Computed values

non-crystalline GeTeSe (atomic ratio Ge:Te:Se = 25:27:48) by r²SCAN+rVV10 (remark: a learned potential made the glass) -> gravimetric density 4.559 g/cm³, elastic modulus 14.9 GPa, average atomic coordination 2.54, average bond length 2.476 Å, per-atom formation energy -0.105 eV/atom
non-crystalline GeTeS (atomic ratio Ge:Te:S = 11:64:25) by r²SCAN with HSE06's shift (remark: a learned potential made the glass) -> n (λ = 1550 nm) 3.908
amorphous Si89B6Al5 oxynitride with 45% N by r²SCAN+rVV10 (remark: a learned potential made the glass) -> gravimetric density 2.648 g/cm³, elastic modulus 141 GPa, mean cation coordination number 3.93, average bond length 1.681 Å, per-atom formation energy -1.99 eV/atom
glassy GeBaNbOx (Ge:Ba:Nb = 50:38:12) by r²SCAN+rVV10 (remark: a learned potential made the glass) -> gravimetric density 4.756 g/cm³, elastic modulus 45.6 GPa, mean cation coordination number 5.59, average bond length 2.314 Å, per-atom formation energy -2.45 eV/atom
non-crystalline SiN₀.₆₆₇ (mass density 2.550 g cm⁻³) by r²SCAN (remark: a learned potential made the glass) -> static k value 11.0
non-crystalline Si:H (66 at.% Si and 34 at.% H, mass density 2.132 g cm⁻³) by r²SCAN with HSE06's shift (remark: a learned potential made the glass; this method failed a lab check: refractive index) -> n (λ = 633 nm) 3.579
non-crystalline Al₁₄.₁Si₉.₇Y₈.₉Hf₄.₅O₆₂.₈ by r²SCAN with HSE06's shift (remark: a learned potential made the glass) -> calculated Tauc-plot optical bandgap 6.02 eV, n (λ = 633 nm) 1.777
non-crystalline Al₂₆.₈Ca₁₆.₅O₅₆.₇ by r²SCAN with HSE06's shift (remark: a learned potential made the glass) -> calculated Tauc-plot optical bandgap 5.35 eV, n (λ = 633 nm) 1.692
non-crystalline Zr₁₇.₆W₁₁.₈O₇₀.₆ by r²SCAN with HSE06's shift (remark: a learned potential made the glass) -> calculated Tauc-plot optical bandgap 4.18 eV, n (λ = 633 nm) 2.078
non-crystalline La₁₃.₇Sc₈.₉Ti₈.₅Zr₅.₉O₆₂.₉ by r²SCAN with HSE06's shift (remark: a learned potential made the glass) -> calculated Tauc-plot optical bandgap 4.67 eV, n (λ = 633 nm) 2.133
amorphous In66Hf23Al11 oxide by r²SCAN (remark: a learned potential made the glass) -> static k value 16.5
non-crystalline GeTeSeS (atomic ratio Ge:Te:Se:S = 17:54:20:9) by r²SCAN (remark: a learned potential made the glass) -> static k value 18.6
non-crystalline Al₁₄.₉Hf₉.₉Sr₇.₃Si₆.₁O₆₁.₈ by r²SCAN (remark: a learned potential made the glass) -> static k value 11.8
amorphous H48Si45N7 at 2.091 g/cm³ by r²SCAN with HSE06's shift (remark: a learned potential made the glass; this method failed a lab check: refractive index) -> n (λ = 633 nm) 2.980
a-FeHfB (atomic ratio Fe:Hf:B = 59:18:23) by r²SCAN (remark: a learned potential made the glass) -> gravimetric density 9.391 g/cm³, average atomic coordination 11.8, average bond length 2.560 Å, per-atom formation energy -0.0772 eV/atom
non-crystalline Si₂₀.₁La₁₁.₅Al₄.₃O₆₄ by r²SCAN (remark: a learned potential made the glass) -> static k value 10.6
non-crystalline Si–O–N (38.9 at.% Si, 27.5 at.% O and 33.6 at.% N) by r²SCAN with HSE06's shift (remark: a learned potential made the glass) -> calculated Tauc-plot optical bandgap 4.80 eV, n (λ = 633 nm) 1.821
non-crystalline Si₂₉Mg₃.₅Al₂.₄O₆₅.₁ by r²SCAN+rVV10 (remark: a learned potential made the glass) -> gravimetric density 2.322 g/cm³, elastic modulus 68.2 GPa, mean cation coordination number 4.03, average bond length 1.674 Å, per-atom formation energy -2.96 eV/atom
non-crystalline Zr₁₈.₈Ta₁₀.₈Al₂.₂O₆₈.₁ by r²SCAN (remark: a learned potential made the glass) -> static k value 19.2
non-crystalline Hf₁₇.₇Y₈.₁Ta₄.₄Ti₃.₇O₆₆ by r²SCAN+rVV10 (remark: a learned potential made the glass) -> gravimetric density 7.799 g/cm³, elastic modulus 138 GPa, mean cation coordination number 6.35, average bond length 2.130 Å, per-atom formation energy -3.64 eV/atom
non-crystalline Al₁₆.₆Hf₁₁.₆Si₇.₉O₆₃.₉ by r²SCAN+rVV10 (remark: a learned potential made the glass) -> gravimetric density 5.197 g/cm³, elastic modulus 118 GPa, mean cation coordination number 4.97, average bond length 1.897 Å, per-atom formation energy -3.30 eV/atom
non-crystalline GaGeTeSe (atomic ratio Ga:Ge:Te:Se = 10:10:58:22) by r²SCAN with HSE06's shift (remark: a learned potential made the glass; this method failed a lab check: Tauc gap, between like materials) -> calculated Tauc-plot optical bandgap 0.855 eV
non-crystalline Ge₁₈.₃W₆.₈Hf₅.₉O₆₈.₉ by r²SCAN+rVV10 (remark: a learned potential made the glass) -> gravimetric density 4.981 g/cm³, elastic modulus 48.1 GPa, mean cation coordination number 4.59, average bond length 1.852 Å, per-atom formation energy -2.18 eV/atom
non-crystalline Zr₁₂.₈La₉.₃Si₉.₃Al₄.₃O₆₄.₄ by r²SCAN (remark: a learned potential made the glass) -> static k value 15.6